Computed values

compound  method  remark  result
crystalline HfC gate electrode on amorphous Al2O3  r2SCAN  a learned potential made the glass  work function of the parted electrode 3.975 eV; unrelaxed work of separation 1.469 J/m²
Tl3Ba gate electrode on amorphous Al2O3  r2SCAN  a learned potential made the glass  work function of the parted electrode 2.257 eV; unrelaxed work of separation 1.377 J/m²
crystalline Zr3VN4 gate electrode on amorphous Al2O3  r2SCAN  a learned potential made the glass  work function of the parted electrode 2.379 eV; unrelaxed work of separation 1.688 J/m²
crystalline Hf3NbN4 on amorphous HfO2 with 7 O/nm² between them  r2SCAN  a learned potential made the glass  work function of the parted electrode 5.360 eV
CdSr gate electrode on amorphous Al2O3  r2SCAN  a learned potential made the glass  work function of the parted electrode 2.621 eV; unrelaxed work of separation 2.099 J/m²
La3Tc gate electrode on amorphous Al2O3  r2SCAN  a learned potential made the glass  work function of the parted electrode 2.656 eV
largely disordered Ta3Ba gate electrode on amorphous Al2O3, interfacial oxygen 7 nm⁻²  r2SCAN  a learned potential made the glass  work function of the parted electrode 2.621 eV
crystalline HfN gate electrode on amorphous Al2O3, interfacial oxygen 4.5 nm⁻²  r2SCAN  a learned potential made the glass  work function of the parted electrode 5.395 eV
largely disordered LuZn gate electrode on amorphous Al2O3, interfacial oxygen 4.5 nm⁻²  r2SCAN  a learned potential made the glass  work function of the parted electrode 3.467 eV
crystalline Cr gate electrode on amorphous HfO2, interfacial oxygen 4.5 nm⁻²  r2SCAN  a learned potential made the glass  work function of the parted electrode 5.199 eV; unrelaxed work of separation 2.791 J/m²
Rh gate electrode on amorphous Al2O3  r2SCAN  a learned potential made the glass  work function of the parted electrode 4.775 eV; unrelaxed work of separation 1.414 J/m²
crystalline V gate electrode on amorphous Al2O3, interfacial oxygen 7 nm⁻²  r2SCAN  a learned potential made the glass  work function of the parted electrode 3.408 eV; unrelaxed work of separation 1.369 J/m²